DFT results

formula & theory & calculated smallest direct gap [eV] \\
\hline
hexagonal LiIO3 & SCAN & 3.884 \\